Task: estimate the hybrid DFT (HSE06) result for the Sr_{Hf}–V_{O} center in HfO2 (Pca21) (charge +1, spin 1/2, on the O site with 3 Hf at a mean 2.10 Å, about C1 symmetry, nucleus: Hf with 8 O at 2.05 to 2.81 Å, 2.81 Å from the atom with the most spin) (remark: this charge is never the stable one; the electron may be partly the host's own; the isotropic part lacks core polarization).
Answer: isotropic component of the ¹⁷⁷Hf hyperfine tensor -8.88 MHz and ¹⁷⁷Hf anisotropic hyperfine parameter b (A∥ = a + 2b) -0.38 MHz